Computed values

Formula  Symmetry  Case  Theory  Remark  Result
BaNbRhAs2  I-4m2, tetragonal  (100) surface plane, 10.2 Å film  WC  -  electronic density of states near the Fermi level (within about 0.2 eV) 0.589 states/eV per atom
AlSiTe  R-3m  -  HISS+SOC  -  electron effective mass m* 1.02 mₑ
SrCaLa2In4  R-3m, rhombohedral  point defect Ag_In (14-fold site), 1 in 16  r2SCAN+SOC  doubtful: it includes the strain energy of another functional's geometry  ΔE_sub 0.57 eV
Ti2TaNbC4  Pmm2  P substituting for C (site 4 of 4), 1 in 16  HSE12s  -  electronic density of states near the Fermi level (within about 0.4 eV) 0.234 states/eV per atom